DFT results

Crystal; Symmetry; System; Theory; Remark; Result
CH₃F on the (101) face of low-cristobalite SiO₂ bearing 4.9 single silanol groups per nm²; -; undissociated, 0.61 molecules/nm²; HSE06-D3//r2SCAN+rVV10; the same calculation in r2SCAN+rVV10 missed its lab check; binding energy to the surface (negative if bound) -0.37 eV
interstitial vanadium inside the layer in free-standing monolayer 2H-MoTe2; -; -; HSE06; such values missed their lab check; "(+/0) donor level above the valence band 0.61 eV; (+/0) donor level below the conduction band 0.95 eV; (+1/0) charge transition level relative to the vacuum level -4.60 eV"
diamond cubic Si; Fd3̄m; germanium substitutional, μi = μi(pure element) for every species; rev-vdW-DF2 with HSE06 band edges; not checked against measurements; "energy of defect formation with the Fermi level at the gap centre 0.08 eV; defect charge state q (EF at midgap) 0.00 e"
SiCl₂F₂ adsorbed on Si-terminated PtSi(011) (axes b < a < c); -; -; rev-vdW-DF2; -; "change in zero-point energy upon adsorption 0.02 eV; total net Bader charge summed over the adsorbate atoms -0.05 e; adsorption-induced work function change at a coverage of one adsorbate per 1.58 nm² 0.04 eV; highest unscaled harmonic adsorbate frequency ω_max 941 cm-1"
amorphous phase of La₂O₃; -; reaction La-O + HF → La-F + H-O of one molecule with one La-O bond, minimum from a search over such bonds; PBE0-D3(BJ) on r2SCAN+rVV10 geometries; "the same calculation in r2SCAN+rVV10 missed its lab check on reaction energies; a learned potential made the glass; the search is unsure in glasses with a metal; the attacked bond doesn't fully break"; ΔE_rxn (vs. free molecule + empty glass, negative = favourable) -3.13 eV
gas-phase reaction Hf(MeCp)F3 → Hf(MeCp)F2 + F; -; -; a collision-limit estimate on PBE0-D3(BJ); not checked against measurements; "common logarithm of an upper bound on the high-pressure-limit rate constant in s⁻¹ at 200 °C -52.6; common logarithm of an upper bound on the high-pressure-limit rate constant in s⁻¹ at 300 °C -40.4; common logarithm of an upper bound on the high-pressure-limit rate constant in s⁻¹ at 400 °C -31.9"
gas-phase dissociative electron attachment e⁻ + HfCl3(OEt) → HfCl3⁻ + OEt; -; -; r2SCAN-D4//ωB97X-D3(BJ); "not checked against measurements; a structure keeps a stray imaginary mode"; thermochemical onset at 0 K 4.08 eV
corundum (Al₂O₃); -; antimony dopant on an aluminum site, total spin moment of 0 μB in the +2 charge state and 1 μB in the +1 charge state; r²SCAN; "one charge is never the lowest (negative U); such values missed their lab check"; "emission FWHM at 0 K for electron capture in charge state +2 0.79 eV; 0 K emission peak width (FWHM) for capture of a VBM hole by the +1 charge state 0.73 eV"